Simulation summary

Zn5Cu4Rh (P4/mmm)
functional: r2SCAN
reflectance at 450 nm: 57 %
reflectance at 550 nm: 64 %
reflectance at 633 nm: 77 %
reflectance at 650 nm: 78 %

Zr6SnBi (Pm-3)
functional: r2SCAN
reflectance at 450 nm: 45 %
reflectance at 550 nm: 56 %
reflectance at 633 nm: 57 %
reflectance at 650 nm: 57 %

MnPt6In (Fm-3m)
functional: r2SCAN
reflectance at 450 nm: 64 %
reflectance at 550 nm: 66 %
reflectance at 633 nm: 64 %
reflectance at 650 nm: 63 %

AlGaZr4 (P4/mcc)
functional: r2SCAN
reflectance at 450 nm: 51 %
reflectance at 550 nm: 51 %
reflectance at 633 nm: 49 %
reflectance at 650 nm: 49 %